hybrid DFT (HSE06) predicts that MgHg₂S₃ (Cc, #9) (-1.2% uniaxial strain along [010]) has a calculated min. direct gap of 1.658 eV, an E(ε) − E(0) of 0.613 meV per atom and a uniaxial normal stress (compression negative) of -0.645 GPa.
PET-OMat-S (machine-learned potential) gives MgAg₂GeS₄ (I4̄2m, #121) (remark: without LO-TO splitting) a top zone-centre optical mode of 348 cm⁻¹.
DFT (PBEsol) predicts that Nb₅CN₄ (R3̄m, #166) has a cell volume per atom of 10.6 A^3/atom.
hybrid DFT (HSE06) predicts that La2Ni4InSi3 (P-4m2) has a density of electronic states g(E) within roughly 0.2 eV on either side of the Fermi level of 0.462 states/eV per atom.
r²SCAN+D3(BJ) gives C4H8N10O8 (P-1) (+3% biaxial strain in the (001) plane, other dimensions held) a calculated Eg of 2.91 eV.
optB88-vdW gives La₂CoNiC (P4/mmm, #123) an enthalpy of formation of -0.28 eV atom⁻¹.
DFT (r2SCAN) predicts that Rb₃OsSe₄ (I4/mmm, #139) (remark: doubtful) has a cell volume per atom of 32.8 A^3/atom.
HSE06+D3(BJ) gives PoBiBr (P3m1, #156) a calculated min. direct gap of 1.033 eV.
DFT (PBEsol) gives Fe₄Co₃MnB₄ (Amm2, #38) a density of electronic states g(E) within roughly 0.4 eV on either side of the Fermi level of 0.900 states/eV per atom, a degree of spin polarisation around EF of -9.40 % and a largest on-site spin moment of 2.050 μB.
rVV10 gives C₁₀H₇P₃ (P1̄, #2) a lowest ω_opt(Γ) (< 0 if imaginary) of 32.33 cm⁻¹.
vdW-DF-C09 predicts that Zn₃CdHfO₆ (R3m, #160) has a density of electronic states g(E) within roughly 0.4 eV on either side of the Fermi level of 0.261 states/eV per atom.
DFT (PBEsol) predicts that AuCu₅Sn₆ (C2/m, #12) has an enthalpy of formation of -0.09 eV atom⁻¹.
HSE06+D3(BJ) predicts that C₂H₁₂F₆N₂Si (C2/c, #15) has a me* of 1.01 m0.
hybrid DFT (HSE06) gives NbLi₇ (Fm3̄m, #225) a cell volume per atom of 18.6 A^3/atom.
TASK predicts that InS (P6₃/mmc, #194) has a hole conductivity effective mass (directional harmonic mean) of 0.539 m0.
DFT (PBEsol) predicts that ScNi₂Si₃ (I4/mmm, #139) (+1% uniaxial strain along [100]) has a cell volume per atom of 14.0 A^3/atom.